DFT results

HgPb₃Sn₂Te₆ (#12) by optB86b-vdW => density of states within about 0.4 eV of the Fermi level 0.298 states/eV per atom
Au₂ZnCl₄ (#121) by HISS+SOC (remark: without LO-TO splitting) => highest zone-center phonon 286 cm-1
InAlBP₃ (#8), +2.4% uniaxial strain along [010] by WC => volume 18.7 Å³/atom
In₃PAs₂ (#186) by GFN1-xTB (tight binding) => shear modulus (Hill average) 17.48 GPa, Young's modulus (Hill average) 47.64 GPa, elastic constant C11 81.97 GPa, elastic constant C12 47.11 GPa, elastic constant C13 39.63 GPa, elastic constant C33 104.9 GPa
Sc2SiSe (R-3m) by DFT-PBEsol => density of states within about 0.2 eV of the Fermi level 0.284 states/eV per atom, mean Fermi velocity 4.779 10⁵ m/s, Drude plasma energy (mean over directions) 3.020 eV, Drude plasma energy (in the basal plane) 3.249 eV, Drude plasma energy (along c) 2.501 eV, resistivity times mean free path, ρλ (mean over directions) 29.06 10⁻¹⁶ Ω m²
ScBiV₂O₈ (#119) by PET-OMat-S (machine-learned potential) => mean lattice thermal conductivity at 300 K 1.462 W/(m K), lattice thermal conductivity across the c axis at 300 K 1.314 W/(m K), lattice thermal conductivity along the c axis at 300 K 1.757 W/(m K), mean lattice thermal conductivity at 300 K with a single isotope of each element 1.462 W/(m K)
CdZn₂As₂ (#166) by rVV10 => lowest optical phonon at the zone centre (negative if imaginary) -45.17 cm⁻¹
RhPd (#141) by DFT-r2SCAN => density 12.18 g/cm³, mean distance to the nearest neighbour 2.721 Å, lattice constant a 3.849 Å, lattice constant c 7.709 Å, mean distance from the Pd site to its 12 nearest neighbours 2.723 Å